First-principles data

intermetallic W₅Pt₃ [Cmmm]; r2SCAN; formation energy per atom: -0.10 eV per atom
yttrium copper telluride YCuTe₂ [P3m1]; r2SCAN+rVV10; B/G ratio: 2.14; compressional wave velocity: 3.90 km/s; sound velocity v_T (shear mode): 2.09 km/s; average elastic wave velocity v_m: 2.34 km/s; Debye temperature: 230 K; minimum lattice contribution to the thermal conductivity: 0.49 W m-1 K-1
cesium iron chromium oxide CsFeCr₂O₈ [P3̄]; r2SCAN+U shifted to the HSE06 gap; n_∞: 2.05; ion-clamped dielectric constant: 4.22; index of refraction at 589 nm: 2.17; long-wavelength birefringence: 0.009; birefringence Δn at 589 nm: 0.024; Abbe number (ν_d): 12
cesium barium uranium selenide Cs₃Ba₂USe₆ [C2/m]; r2SCAN+rVV10; energy above the convex hull: 0.0 meV per atom; E_coh: 4.24 eV per atom; ρ: 5.14 g/cm3; SOC-corrected formation energy: -1.834 eV per atom
Tl₃Cd₂SbO₆ [C2/m]; r2SCAN shifted to the HSE06 gap; index of refraction at 589 nm approximately perpendicular to the bc-plane: 2.90; refractive index at 589 nm at 9° to the c axis: 2.95; n_b(589 nm): 2.97
C₁₃H₁₆O₃ [P2₁]; r2SCAN+rVV10; electron DOS effective mass: 15 m₀; effective conduction band density of states (300 K): 1.4e+21 cm^-3; energy separation to the next conduction band: 0.00 eV; hole mass: 13 m₀; density of states effective mass of holes: 11 m₀; effective density of states in the valence band at 300 K: 8.9e+20 cm^-3
intermetallic Fe₃Ni₃Pt₂ [Pmmm]; r2SCAN; C44: 123 GPa; C55: 114 GPa; C66: 130 GPa
intermetallic Ba₃Sr₂Ca₂ [C2/m]; r2SCAN; 5d-projected local density of states at the Fermi level per eV per barium atom: 0.36; 4d-projected local density of states at the Fermi level per eV per strontium atom: 0.24; 3d-projected local density of states at the Fermi level per eV per calcium atom: 0.16
Ga4SnSb2Te [I-42m]; r2SCAN+rVV10; electron DOS effective mass: 0.032 m₀; effective conduction band density of states (300 K): 1.4e+17 cm^-3; energy separation to the next conduction band: 0.58 eV; hole mass: 0.31 m₀; density of states effective mass of holes: 0.86 m₀; effective density of states in the valence band at 300 K: 2e+19 cm^-3
potassium monophosphide (KP) [P2₁2₁2₁]; r2SCAN+rVV10; B/G ratio: 1.99; compressional wave velocity: 4.26 km/s; sound velocity v_T (shear mode): 2.34 km/s; average elastic wave velocity v_m: 2.60 km/s; Debye temperature: 258 K; minimum lattice contribution to the thermal conductivity: 0.55 W m-1 K-1
intermetallic EuPtIn₄ [Cmcm]; r2SCAN; cell volume per atom: 23.9 Å3/atom
CaRh2Sn [Fm-3m]; r2SCAN; reflectance at 450 nm: 52 %; reflectance at 550 nm: 47 %; reflectance at 633 nm: 40 %; reflectance at 650 nm: 41 %
C₁₄H₁₄N₂O₄Zn [P1̄]; HSE06; computed band gap: 3.76 eV
yttrium scandium telluride YScTe₂ [Imm2]; r2SCAN+rVV10; local magnetic moment on Y: 0.31 μ_B; local magnetic moment on Sc: 0.55 μ_B
intermetallic Ba₂In₄Ga₃Bi [P4̄m2]; r2SCAN; absorption cross section per unit volume of a small sphere in water from 400 to 700 nm: 13 μm²/μm³; absorption cross section per unit volume of a small sphere in water from 700 to 1350 nm: 4.2 μm²/μm³
LuCuW2O8 [P2/c]; r2SCAN; C11: 248 GPa; C12: 81.7 GPa; C13: 112 GPa; C22: 138 GPa; C23: 82.0 GPa; C33: 207 GPa
intermetallic Gd₄RhIn [F4̄3m]; r2SCAN; N(E_F): 0.74 per eV per atom
Tl3TiSb3S8 [R-3m]; r2SCAN+rVV10; cell volume per atom: 25.7 Å3/atom
ruthenium tungsten telluride RuW₂Te₄ [P1]; r2SCAN+rVV10; formation energy per atom: -0.17 eV per atom
BaInGe₂S₆ [C2/c]; r2SCAN+rVV10; C44: 16.5 GPa; C55: 21.3 GPa; C66: 13.5 GPa; C15: -1.5 GPa; C25: 0.0 GPa; C35: -1.4 GPa
V3O5F [P-1]; r2SCAN+U; cell volume per atom: 10.2 Å3/atom
Ba₄Y₂Cu₅PdO₁₄ [Fmmm]; r2SCAN+U; transport spin polarisation: 60 %
yttrium ruthenium arsenide YRu₆As₄ [P6̄m2]; r2SCAN; K_0: 217 GPa
AuScS2 [C2/m]; r2SCAN; energy above the convex hull: 105 meV per atom; E_coh: 4.65 eV per atom; ρ: 5.68 g/cm3; SOC-corrected formation energy: -1.300 eV per atom
silver lead oxide Ag₅Pb₂O₆ [P3̄1m]; r2SCAN; ρ × λ (worst axis): 78.5 ×10⁻¹⁶ Ω m²
intermetallic LiAcMgPt₂ [I4̄m2]; r2SCAN; ρ × λ (worst axis): 19.0 ×10⁻¹⁶ Ω m²
intermetallic Ta₂NbIr [Ama2]; r2SCAN; cell volume per atom: 17.0 Å3/atom
strontium palladium indium antimonide Sr₂Pd₃InSb₄ [P4̄m2]; r2SCAN+rVV10; interband imaginary permittivity ε″ at 0.5 eV: 42; interband imaginary permittivity ε″ at 0.75 eV: 22; interband imaginary permittivity ε″ at 1 eV: 14; interband imaginary permittivity ε″ at 1.25 eV: 14; interband imaginary permittivity ε″ at 1.5 eV: 12; interband imaginary permittivity ε″ at 2 eV: 12
Ti₈Al₄CO₃ [P3̄m1]; r2SCAN; mean Bader charge on titanium atoms: 1.21 e; mean Bader charge on aluminum atoms: -0.81 e; mean Bader charge on carbon atoms: -2.01 e; mean Bader charge on oxygen atoms: -1.48 e
lanthanum platinum germanide La₂Pt₂Ge [Immm]; r2SCAN; formation energy per atom: -1.13 eV per atom
cubic Heusler Ni₂MnGa; r2SCAN; 3d-projected local density of states at the Fermi level per eV per nickel atom: 1.11; 3d-projected local density of states at the Fermi level per eV per manganese atom: 0.31; 4s-projected local density of states at the Fermi level per eV per gallium atom: 0.053; 4p-projected local density of states at the Fermi level per eV per gallium atom: 0.42
CrTiNbO6 [P42nm]; r2SCAN+U; mean combined spin moment of each Cr atom and the polarization it induces: 3 μ_B